HfPdSn(100) covered by Ba2Nb5O9(001) by r2SCAN+rVV10 with HSE06 band edges (remark: this method failed a lab check: a barrier's change between two metals on one substrate) → ΦBn 0.208 eV, ΦBp 0.373 eV
GaP(111)A covered by Al(111), lattice match 4 by r2SCAN+rVV10 with HSE06 band edges (remark: this method failed a lab check: a barrier's change between two metals on one substrate) → ΦBn 1.36 eV, ΦBp 0.849 eV; vs measured: Al on GaP: Schottky barrier for electrons 1.05 eV (300 K), Schottky barrier for holes 1.17 eV (Fermi level above valence maximum at interface, from Schottky barrier data)
single-layer WSSe (Se side down) contacted by Zn(0001) by r2SCAN+rVV10 with HSE06 band edges (remark: this method failed a lab check: a barrier's change between two contacts, against spectra) → ΦBn 0.812 eV, ΦBp 1.12 eV
V/AlP(001) Schottky junction by r2SCAN with HSE06 band edges (remark: this method failed a lab check: a barrier's change between two contacts on one III–V crystal; this method failed a lab check: a barrier's change between two nitrides or other such compounds on Si or Ge) → ΦBn 0.724 eV, ΦBp 1.53 eV
single-layer SnS contacted by Re(0001) by r2SCAN+rVV10 with HSE06 band edges (remark: the sheet didn't stay whole; this method failed a lab check: a barrier's change between two contacts, against spectra) → ΦBn 1.08 eV, ΦBp 1.06 eV
Pt(001) on TeO2(100) by r2SCAN+rVV10 with HSE06 band edges → ΦBn 2.21 eV